Zr$_3$N$_2$ in R$\bar{3}$c, no. 167
functional: r2SCAN
minimum directional plasma frequency: 2.68 eV
largest principal value of the plasma frequency tensor: 3.71 eV
intraband plasma frequency for a-axis polarisation: 2.68 eV
Drude plasma frequency for E ∥ b: 2.68 eV
plasma frequency ω$_p$ along c: 3.71 eV
rms electron velocity at the Fermi level: 3.76 10⁵ m/s

La2ScSi2 in P4/mbm
functional: r2SCAN
minimum directional plasma frequency: 2.27 eV
largest principal value of the plasma frequency tensor: 2.42 eV
intraband plasma frequency for a-axis polarisation: 2.42 eV
Drude plasma frequency for E ∥ b: 2.42 eV
plasma frequency ω$_p$ along c: 2.27 eV
rms electron velocity at the Fermi level: 2.73 10⁵ m/s

1T-chromium diselenide
functional: r2SCAN+rVV10
minimum directional plasma frequency: 3.24 eV
largest principal value of the plasma frequency tensor: 4.28 eV
intraband plasma frequency for a-axis polarisation: 4.28 eV
Drude plasma frequency for E ∥ b: 4.28 eV
plasma frequency ω$_p$ along c: 3.24 eV
rms electron velocity at the Fermi level: 4.97 10⁵ m/s

Nb$_5$N$_6$ in P6$_3$/mcm, no. 193
functional: r2SCAN
minimum directional plasma frequency: 2.64 eV
largest principal value of the plasma frequency tensor: 2.95 eV
intraband plasma frequency for a-axis polarisation: 2.64 eV
Drude plasma frequency for E ∥ b: 2.64 eV
plasma frequency ω$_p$ along c: 2.95 eV
rms electron velocity at the Fermi level: 2.72 10⁵ m/s

rock-salt hafnium(III) nitride
functional: r2SCAN+rVV10
minimum directional plasma frequency: 9.40 eV
largest principal value of the plasma frequency tensor: 9.40 eV
intraband plasma frequency for a-axis polarisation: 9.40 eV
Drude plasma frequency for E ∥ b: 9.40 eV
plasma frequency ω$_p$ along c: 9.40 eV
rms electron velocity at the Fermi level: 11.42 10⁵ m/s

Ti2PtN in Cmcm
functional: r2SCAN
minimum directional plasma frequency: 2.50 eV
largest principal value of the plasma frequency tensor: 4.17 eV
intraband plasma frequency for a-axis polarisation: 4.17 eV
Drude plasma frequency for E ∥ b: 2.50 eV
plasma frequency ω$_p$ along c: 4.05 eV
rms electron velocity at the Fermi level: 3.83 10⁵ m/s

Cu5S4 in I-42m
functional: r2SCAN
minimum directional plasma frequency: 3.79 eV
largest principal value of the plasma frequency tensor: 4.03 eV
intraband plasma frequency for a-axis polarisation: 4.03 eV
Drude plasma frequency for E ∥ b: 4.03 eV
plasma frequency ω$_p$ along c: 3.79 eV
rms electron velocity at the Fermi level: 3.90 10⁵ m/s

YHf$_2$N$_3$ in P$\bar{3}$m1, no. 164
functional: r2SCAN
minimum directional plasma frequency: 6.70 eV
largest principal value of the plasma frequency tensor: 6.79 eV
intraband plasma frequency for a-axis polarisation: 6.70 eV
Drude plasma frequency for E ∥ b: 6.70 eV
plasma frequency ω$_p$ along c: 6.79 eV
rms electron velocity at the Fermi level: 9.31 10⁵ m/s

ZrTa$_3$C$_4$ in I4/mmm, no. 139
functional: r2SCAN
minimum directional plasma frequency: 6.15 eV
largest principal value of the plasma frequency tensor: 7.33 eV
intraband plasma frequency for a-axis polarisation: 7.33 eV
Drude plasma frequency for E ∥ b: 7.33 eV
plasma frequency ω$_p$ along c: 6.15 eV
rms electron velocity at the Fermi level: 8.55 10⁵ m/s

Zr$_2$Al$_3$C$_4$ in P6$_3$/mmc, no. 194
functional: r2SCAN
minimum directional plasma frequency: 0.67 eV
largest principal value of the plasma frequency tensor: 4.62 eV
intraband plasma frequency for a-axis polarisation: 4.62 eV
Drude plasma frequency for E ∥ b: 4.62 eV
plasma frequency ω$_p$ along c: 0.67 eV
rms electron velocity at the Fermi level: 7.96 10⁵ m/s

ZrWSi in Pnma, no. 62
functional: PBEsol
minimum directional plasma frequency: 2.89 eV
largest principal value of the plasma frequency tensor: 3.69 eV
intraband plasma frequency for a-axis polarisation: 3.69 eV
Drude plasma frequency for E ∥ b: 2.89 eV
plasma frequency ω$_p$ along c: 3.14 eV
rms electron velocity at the Fermi level: 4.06 10⁵ m/s

L12 FeNi$_3$ in Pm$\bar{3}$m, no. 221
functional: r2SCAN
minimum directional plasma frequency: 6.86 eV
largest principal value of the plasma frequency tensor: 6.86 eV
intraband plasma frequency for a-axis polarisation: 6.86 eV
Drude plasma frequency for E ∥ b: 6.86 eV
plasma frequency ω$_p$ along c: 6.86 eV
rms electron velocity at the Fermi level: 5.68 10⁵ m/s